BaCu2SnGe in P4/nmm, No. 129 by r2SCAN -> width of hyperbolic range 0.00 eV, mean interband ε2 from 800 to 2500 nm 21
Mg7Cu in P-6m2 by r2SCAN -> width of hyperbolic range 0.00 eV, mean interband ε2 from 800 to 2500 nm 63
TaNb2AlB8 in P6/mmm by r2SCAN -> width of hyperbolic range 0.00 eV, mean interband ε2 from 800 to 2500 nm 41
IrPd2Ga2 in Cmmm, No. 65 by r2SCAN -> width of hyperbolic range 0.00 eV, mean interband ε2 from 800 to 2500 nm 23
LaPd6Pt6 in Immm, No. 71 by r2SCAN -> width of hyperbolic range 0.00 eV, mean interband ε2 from 800 to 2500 nm 59
Ti8PtAu3 in P4/mmm, No. 123 by r2SCAN -> width of hyperbolic range 0.00 eV, mean interband ε2 from 800 to 2500 nm 37
La3Rh2Ga3 in P-62m, No. 189 by r2SCAN -> width of hyperbolic range 0.00 eV, mean interband ε2 from 800 to 2500 nm 39
Zr4PdZn in I422, No. 97 by r2SCAN -> width of hyperbolic range 0.00 eV, mean interband ε2 from 800 to 2500 nm 59
BaMg2ZnSi in I4mm, No. 107 by r2SCAN -> width of hyperbolic range 0.00 eV, mean interband ε2 from 800 to 2500 nm 14
Ni8GaSb2 in C2/m, No. 12 by r2SCAN -> width of hyperbolic range 0.00 eV, mean interband ε2 from 800 to 2500 nm 40
Cu6InGe in Pmm2 by r2SCAN -> width of hyperbolic range 0.00 eV, mean interband ε2 from 800 to 2500 nm 28
Ba4PdZn3 in Pmm2 by r2SCAN -> width of hyperbolic range 0.00 eV, mean interband ε2 from 800 to 2500 nm 32
SrRh2As2 in P4/nmm, No. 129 by r2SCAN -> width of hyperbolic range 0.00 eV, mean interband ε2 from 800 to 2500 nm 32
Ag4Zn4Ga in I4/mmm by r2SCAN -> width of hyperbolic range 0.00 eV, mean interband ε2 from 800 to 2500 nm 44
Ho2NiSn6 in Cmmm, No. 65 by r2SCAN -> width of hyperbolic range 0.00 eV, mean interband ε2 from 800 to 2500 nm 38
Au4Ga3Sn in Pmm2, No. 25 by r2SCAN -> width of hyperbolic range 0.00 eV, mean interband ε2 from 800 to 2500 nm 68